{"compound": "bare GaN(10-10)", "system": "ordered monolayer of the phosphonic acid C6H7O3P (R-PO(OH)2 → RPO3H* + H*, R = phenyl, H* on a surface anion)", "method": "r2SCAN+rVV10 on rev-vdW-DF2 geometries", "remark": "not checked against measurements; a small difference, which magnifies errors; at one density or more, protons moved, so the layer isn't quite the equation's product", "ΔE per added molecule (2.43 → 3.04 molecules/nm², ΔE < 0 favorable) [eV]": -6.4, "ΔE per added molecule (3.04 → 4.06 molecules/nm², ΔE < 0 favorable) [eV]": -2.2}
{"compound": "bare tetragonal SrTiO3(001), TiO2-ended", "system": "ordered monolayer of the phosphonic acid C8H19O3P (R-PO(OH)2 → RPO3H* + H*, R = octyl, H* on a surface anion)", "method": "rev-vdW-DF2", "remark": "not checked against measurements; a small difference, which magnifies errors; at one density or more, a proton has passed between the heads, so the equation gives their average form", "ΔE per added molecule (3.30 → 4.95 molecules/nm², ΔE < 0 favorable) [eV]": -1.8}
{"compound": "bare AlN(10-10)", "system": "ordered monolayer of the thiol C2H6S (R-SH → RS* + H*, R = ethyl, H* on a surface anion)", "method": "optB88-vdW on rev-vdW-DF2 geometries", "remark": "not checked against measurements; a small difference, which magnifies errors", "ΔE per added molecule (2.59 → 3.24 molecules/nm², ΔE < 0 favorable) [eV]": -3.3, "ΔE per added molecule (3.24 → 4.32 molecules/nm², ΔE < 0 favorable) [eV]": -2.9}
{"compound": "H-terminated Si(110) (one H per surface Si atom)", "system": "ordered monolayer of the alkyne C14H26 (Si-H* + R-C≡CH → Si-CH=CHR*, R = dodecyl)", "method": "optB88-vdW on rev-vdW-DF2 geometries", "remark": "not checked against measurements; a small difference, which magnifies errors", "ΔE per added molecule (3.19 → 4.79 molecules/nm², ΔE < 0 favorable) [eV]": -3.3}